Q: What does WC give for Ca4PCl5 (space group C2/m) (+2% uniaxial strain along [100])?
A: The E(ε) − E(0) is 1.950 meV per atom and the σ_uniaxial (tensile > 0) is 1.119 GPa.